Task: estimate the RPBE//rev-vdW-DF2 result for Al(CH₃)₂F* → Al(CH₃)₂* + F* on Mo(321).
Answer: activation barrier from the adsorbed reactant 0.02 eV and energy of the transition state relative to the gas-phase reactant -1.28 eV

Q: What does RPBE//rev-vdW-DF2 give for the reaction Si(CH3)2(N(C(CH3)(NCH3))(CH3))* → Me-amd* + Si(CH3)2* on Ru(0001) (Me-amd: N,N'-dimethylacetamidinate)?
A: The activation barrier from the adsorbed reactant is 0.19 eV.